r2SCAN predicts that ZnCu<sub>2</sub>La<sub>2</sub> (#65) has a Fermi-level density of states of 0.75 per eV per atom. r2SCAN+rVV10 gives Bi<sub>2</sub>SbTe<sub>3</sub> (#164) a N(E<sub>F</sub>) with SOC of 0.07 per eV per atom. r2SCAN gives ZrMgTeO<sub>6</sub> (#163) a density of states effective mass for electrons of 0.78 m0, a N<sub>C</sub> (300 K) of 1.7e+19 cm^-3, an energy of the next conduction band above the lowest one of 0.05 eV, a hole effective mass m<sub>p</sub>* of 3.7 m0, a valence-band density-of-states effective mass of 14 m0 and an effective density of states for holes at T = 300 K of 1.3e+21 cm^-3. r2SCAN shifted to the HSE06 gap gives Np<sub>4</sub>CaO<sub>12</sub> (#12) a static refractive index n(0) of 2.16, a clamped-ion dielectric permittivity ε(∞) of 4.65, a refractive index at 589 nm of 2.28, a birefringence Δn at long wavelengths of 0.156, a birefringence (λ = 589 nm) of 0.192 and an E<sub>onset</sub> (direct absorption, α = 1/μm) of 2.57 eV. r2SCAN predicts that MnAlCm<sub>3</sub>S<sub>7</sub> (#173) has a density of states effective mass for electrons of 8.5 m0, a N<sub>C</sub> (300 K) of 6.3e+20 cm^-3, a splitting between the lowest CB and the next like-spin CB of 0.00 eV, a hole effective mass m<sub>p</sub>* of 5.2 m0, a valence-band density-of-states effective mass of 5.6 m0 and an effective density of states for holes at T = 300 K of 3.4e+20 cm^-3. r2SCAN gives Pt<sub>5</sub>IrLa<sub>6</sub> (#12) a dip position in the reflection spectrum of 510 nm and a dip reflectance of 29 %. r2SCAN shifted to the HSE06 gap gives Sm2SiO4Te (P21/c) a n at 589 nm along the indicatrix axis 35° from the crystallographic c axis of 2.29, an index of refraction at 589 nm along a principal axis tilted 40° from a of 2.35 and a refractive index for 589 nm light polarised parallel to the b-axis of 2.51. r2SCAN predicts that Rh<sub>3</sub>Y<sub>4</sub>Ge (#25) has a worst-axis ρ<sub>0λ</sub> of 70.6 ×10⁻¹⁶ Ω m².